Simulation summary

- Ti2Ga3B (Imm2): PBEsol (remark: doubtful: the cell and its end members may not have kept one structure) E_mix (ref. TiB2 and TiGa2, both P6/mmm) 311.3 meV atom⁻¹